{"compound": "alpha-Al2O3", "space_group": "R-3c", "system": "Cu_i-Mg_Al complex, charge -1, spin 1/2, about C3 symmetry, nucleus: O with 4 Al at 1.81 to 2.00 Å, 4.38 Å from the atom with the most spin, mean of 3 alike", "method": "DD-PBE0 on HSE06 geometries", "remark": "this charge is never the stable one", "¹⁷O isotropic hyperfine coupling constant [MHz]": -9.88, "anisotropic part b of the ¹⁷O hyperfine interaction (A∥ = a_iso + 2b) [MHz]": -0.63, "site spin magnetisation (Voronoi-cell integration) [electrons]": 0.005}